crystal	theory	length of the breaking Ti-N bond in the transition state [angstrom]	ν‡ (magnitude of the imaginary frequency, fixed slab) [1/cm]	net Bader charge on the adsorbate in the activated complex [e]	ZPE difference between transition state and initial state [eV]
the reaction TiCp2(NH)* → TiCp2* + NH* on N/Ti-terminated TiN(100)	rev-vdW-DF2	4.16	31	-0.79	-0.06